Cu$_2$GeO$_4$Zn [P2/c], (12$\bar{1}$) slab by DFT (r2SCAN) => surface formation energy 0.81 J/m2
Mo$_3$N$_6$O$_6$Sr$_3$Y$_2$ [Ia$\bar{3}$], (110) slab by DFT (r2SCAN) => surface formation energy 1.25 J/m2
GaLi$_7$N$_6$Zn$_4$ [C222], (311) slab by DFT (r2SCAN) (remark: may be polar) => surface formation energy 1.13 J/m2
InOSc$_2$ [Cmcm], (131) slab by r2SCAN+rVV10 => surface formation energy 1.36 J/m2
GeIrTi [Pnma], (210) slab by DFT (r2SCAN) => surface formation energy 1.74 J/m2
BiO$_6$RuTi [P312], (0001) slab by DFT (r2SCAN) => surface formation energy 0.57 J/m2
Ni15VSi8O32 [Cm], (001) surface by r2SCAN+U => surface formation energy 1.12 J/m2
Ga$_3$Mg$_3$N$_5$ [R3m], (11$\bar{2}$0) slab by DFT (r2SCAN) => surface formation energy 1.66 J/m2
NbSnTa$_{14}$ [Cmmm], (111) slab by DFT (r2SCAN) => surface formation energy 2.44 J/m2
Se$_2$SnSr [R$\bar{3}$m], (0001) slab by r2SCAN+rVV10 => surface formation energy 0.34 J/m2
Co$_4$Ga$_3$Y$_5$ [Pm], (20$\bar{1}$) slab by DFT (r2SCAN) => surface formation energy 1.20 J/m2
AlNb$_6$Tc$_7$ [R$\bar{3}$], (14$\bar{5}$0) slab by DFT (r2SCAN) => surface formation energy 2.83 J/m2